{"compound": "orthorhombic ordered Cd0.5Zn0.5S0.75Se0.25", "space_group": "Fmm2", "system": "copper dopant on a zinc site (Cu_Zn), with 10% copper", "method": "PBEsol", "remark": "doubtful: the moment doesn't fit the electron count, so bands are partly filled on this k-mesh", "net spin moment of the cell [μB]": 0.765, "largest spin moment on one atom [μB]": 0.242}
{"compound": "trigonal InYAl2N4", "space_group": "P3m1", "system": "germanium dopant on an aluminum site (Ge_Al) (site 1 of 2), at a (0001) biaxial strain of +3% (ordered structure's axes), site fraction 1/8", "method": "mBEEF", "theoretical widest gap near the Fermi level [eV]": 1.436, "theoretical gap between filled and empty levels [eV]": 0.000}
{"compound": "cubic CoSe2(001) slab", "space_group": "Fd-3m", "system": "d_slab = 9.6 Å", "method": "LDA", "density of states within about 0.2 eV of the Fermi level [states/eV per atom]": 0.779}
{"compound": "trigonal Hf6PdAs2", "space_group": "P31m", "system": "tantalum dopant on a hafnium site (Ta_Hf) (4-fold site), site fraction 1/18", "method": "r²SCAN", "density of states within about 0.4 eV of the Fermi level [states/eV per atom]": 0.554}
{"compound": "orthorhombic UNi2Si2", "space_group": "Fmmm", "system": "gallium dopant on a silicon site (Ga_Si), site fraction 1/12", "method": "PBEsol", "substitution energy [eV]": 1.09}
{"compound": "rhombohedral Ru2IrCo2", "space_group": "R3m", "method": "r²SCAN", "remark": "doubtful", "formation energy [eV per atom]": 0.16}
{"compound": "In5GaP4Sb2", "space_group": "Cm", "method": "HSE12s+SOC", "theoretical widest gap near the Fermi level [eV]": 0.247, "theoretical gap between filled and empty levels [eV]": 0.247}
{"compound": "orthorhombic Ti8Nb8Mo15Pb", "space_group": "Immm", "method": "HSE06", "density of states within about 0.4 eV of the Fermi level [states/eV per atom]": 0.869}
{"compound": "tetragonal VIr2Co", "space_group": "P4/mmm", "method": "PBEsol", "density of states within about 0.4 eV of the Fermi level [states/eV per atom]": 0.716}
{"compound": "orthorhombic Y2FeNiGe4(010) slab", "space_group": "Amm2", "system": "d_slab = 6.1 Å", "method": "r²SCAN", "remark": "doubtful", "magnetic moment [μB per atom]": 0.35}
{"compound": "orthorhombic FePd3Cu(100) slab", "space_group": "Cmcm", "system": "d_slab = 5.8 Å", "method": "r2SCAN+rVV10", "work function [eV]": 4.83}
{"compound": "IrNi6Cu", "space_group": "P4/mmm", "system": "Pt substituting for Ni (next to 4 Ir and 8 Ni), 1 in 24", "method": "BEEF-vdW", "remark": "doubtful", "net spin moment of the cell [μB]": 14.86}